Computed values

AgRh2Ir3Sb4Te8 (space group P-3) was studied in r²SCAN+rVV10, where its formation energy equals -0.4 eV atom⁻¹.
BaAuO$_{2}$ (space group P4/mmm, #123) was studied in r2SCAN meta-GGA, where its formation energy equals -1.6 eV atom⁻¹.
Mo$_{8}$BS$_{16}$Br$_{3}$ (space group R3, #146) was studied in r²SCAN+rVV10, where its formation energy equals -0.9 eV atom⁻¹.
LuHfN$_{2}$ (space group R$\bar{3}$m, #166) was studied in r2SCAN meta-GGA, where its formation energy equals -2.0 eV atom⁻¹.
Rb$_{3}$KPt$_{3}$Si$_{12}$P$_{8}$ (space group Pm$\bar{3}$n, #223) was studied in r2SCAN meta-GGA, where its formation energy equals -0.3 eV atom⁻¹.
ScZrN$_{2}$ (space group P6$_{3}$/mmc, #194) was studied in DFT (PBEsol), where its formation energy equals -2.0 eV atom⁻¹.
Within r2SCAN meta-GGA, IrAl$_{4}$ (space group Cmmm, #65) is found to have a formation energy of -0.5 eV atom⁻¹.
CaNi$_{2}$As$_{2}$ (space group I4/mmm, #139) was studied in DFT (PBEsol), where its formation energy equals -0.7 eV atom⁻¹.
Within r2SCAN meta-GGA, TaCu3 (space group P4/mmm) is found to have a formation energy of 0.1 eV atom⁻¹.
Within r2SCAN meta-GGA, Nb$_{3}$Bi (space group Pm$\bar{3}$n, #223) is found to have a formation energy of 0.0 eV atom⁻¹.
Within r²SCAN+rVV10, K$_{3}$MgBiCN$_{2}$ (space group P3m1, #156) is found to have a formation energy of -0.5 eV atom⁻¹.
Zr6MnCo12ZnAl6 (space group R-3) was studied in DFT (PBEsol), where its formation energy equals -0.4 eV atom⁻¹.
Within r2SCAN meta-GGA, Ti$_{13}$Co$_{2}$ (space group P$\bar{1}$, #2) is found to have a formation energy of 0.0 eV atom⁻¹.
Within r2SCAN meta-GGA, TiVOs$_{6}$B$_{16}$ (space group Amm2, #38) is found to have a formation energy of -0.4 eV atom⁻¹.
Cr$_{2}$BeSi$_{3}$ (space group P3$_{1}$12, #151) was studied in r2SCAN meta-GGA, where its formation energy equals -0.2 eV atom⁻¹.
Within r2SCAN meta-GGA, Bi2Sb2C3H6Te5Cl2 (space group P1) is found to have a formation energy of -0.3 eV atom⁻¹.
U$_{8}$VMo$_{2}$Tc (space group P6mm, #183) was studied in r²SCAN+rVV10, where its formation energy equals 0.0 eV atom⁻¹.
Within r²SCAN+rVV10, BF$_{3}$ (space group Cmc2$_{1}$, #36) is found to have a formation energy of -3.0 eV atom⁻¹.
Within r²SCAN+rVV10, Mg$_{3}$CdSb$_{8}$ (space group C222, #21) is found to have a formation energy of -0.2 eV atom⁻¹.
KSbO$_{3}$ (space group Cmcm, #63) was studied in r2SCAN meta-GGA, where its formation energy equals -1.7 eV atom⁻¹.
CdGa$_{3}$(CN$_{2}$)N$_{3}$ (space group P3m1, #156) was studied in HSE06 hybrid DFT, where its formation energy equals -0.2 eV atom⁻¹.
Within r²SCAN+U, NiSiO$_{3}$ (space group C2/c, #15) is found to have a formation energy of -2.3 eV atom⁻¹.
Sr21La6O26 (space group P1) was studied in r2SCAN meta-GGA, where its formation energy equals -2.9 eV atom⁻¹.
Within r²SCAN+rVV10, AuGaTe2 (space group P42/mbc) is found to have a formation energy of -0.2 eV atom⁻¹.
Within r2SCAN meta-GGA, Fe7Ga4Al20 (space group Pm-3) is found to have a formation energy of -0.2 eV atom⁻¹.
PaH (space group Fm$\bar{3}$m, #225) was studied in DFT (PBEsol), where its formation energy equals -0.1 eV atom⁻¹.
Within r²SCAN+U, Cr$_{4}$Ti$_{5}$GeO$_{18}$ (space group P$\bar{1}$, #2) is found to have a formation energy of -2.8 eV atom⁻¹.
Within r2SCAN meta-GGA, TlCuIn$_{2}$Te$_{4}$ (space group I$\bar{4}$, #82) is found to have a formation energy of -0.3 eV atom⁻¹.
Ni$_{11}$BeGe$_{4}$ (space group I4$_{1}$/amd, #141) was studied in r2SCAN meta-GGA, where its formation energy equals -0.2 eV atom⁻¹.
As measured, AlAs (F-43m) has a formation enthalpy of -27.8 kcal/mol (298 K). WZ AlAs was studied in r²SCANh, where its formation energy equals -0.7 eV atom⁻¹.
Within r2SCAN meta-GGA, DyMg4Cd3 (space group R-3m) is found to have a formation energy of -0.1 eV atom⁻¹.
TiTa$_{17}$C$_{9}$ (space group R3m, #160) was studied in r2SCAN meta-GGA, where its formation energy equals -0.7 eV atom⁻¹.